First-principles data

Crystal; Symmetry; System; Method; Remark; ²⁹Si isotropic hyperfine coupling constant [MHz]; Anisotropic part b of the silicon-29 hyperfine interaction (where A∥ = a + 2b) [MHz]
4H-carborundum; -; complex of a Be substitutional on Si and the H interstitial (Be_Si–Hᵢ), 4H polytype, charge 0, spin 1/2, on the quasi-cubic site of Si, about C1 symmetry, nucleus: Si with 4 C at 1.86 to 1.90 Å, 1.86 Å from the atom with the most spin; PBEsol on HSE06 geometries; the isotropic part lacks core polarization; 9.47; 0.17
sinoite (disilicon dinitride oxide); -; Sc substitutional on Si (ScSi), charge 0, spin 1/2, about C1 symmetry, nucleus: Si with 1 O at 1.62 Å and 3 N at 1.71 to 1.75 Å, 1.75 Å from the atom with the most spin; r2SCAN on HSE06 geometries; the isotropic part lacks core polarization; 25.9; 0.19
alpha-quartz SiO2; P3221; Re on Si's site, charge +2, spin 1/2, about C2 symmetry, nucleus: Si with 4 O at 1.58 to 1.72 Å, 3.27 Å from the atom with the most spin, mean of 2 alike; DD-PBE0 on HSE06 geometries; the isotropic part lacks core polarization; -10.3; -1.44
diamond cubic elemental silicon; Fd3̄m; W at a substitutional site (WSi), charge -1, spin 1/2, about D2d symmetry, nucleus: Si with 4 Si at 2.36 Å, 6.66 Å from the atom with the most spin, mean of 8 alike; r2SCAN on HSE06 geometries; the isotropic part lacks core polarization; 3.12; 0.05